Simulation summary

Q: What does HISS+SOC give for UNa2O4(100) surface (Pbam, No. 55) (11.4-Å-thick slab)?
A: The ionization potential is 7.22 eV.

Task: estimate the HSEsol result for the (010) surface of La2PdNiCu (P21/m) (8.3 Å film) (remark: doubtful: it includes the strain energy of another functional's geometry).
Answer: surface energy 1.19 J/m²

Q: What does SCAN+rVV10 give for AlBN2(11-20) surface (R3m, No. 160) (5.7-Å-thick slab)?
A: The ionization potential is 5.54 eV.

Task: estimate the WC result for Cd substituting for Bi in Bi2Pt2O7 (Fd-3m) (1 in 8) (remark: doubtful: it includes the strain energy of another functional's geometry).
Answer: substitution energy -0.20 eV

Q: What does DFT (r2SCAN) give for the Zn_Mn defect (site 2 of 3) in Ni3Pd2Fe2Mn3 (P4mm, No. 99) (16.7% Zn doping)?
A: The density of states within about 0.4 eV of the Fermi level is 0.492 states/eV per atom, the spin polarisation near the Fermi level is -45.82 %, the net spin moment of the cell is 36.42 μB and the largest spin moment on one atom is 3.831 μB.

Q: What does DFT-LDA give for tetragonal CdAg2I4(101) surface (I-42m, No. 121) (5.7-Å-thick slab)?
A: The electron affinity is 3.74 eV.

Task: estimate the DFT (r2SCAN) result for MgCs2Br4(100) surface (I4/mmm, No. 139) (10.7-Å-thick slab).
Answer: calculated band gap 4.11 eV

Task: estimate the SCAN result for PbSe(11-20) surface (P63/mmc, No. 194) (8.4-Å-thick slab).
Answer: electron affinity 3.73 eV
Experiment gives PbSe (Fm-3m) an electron affinity of 4.2 eV.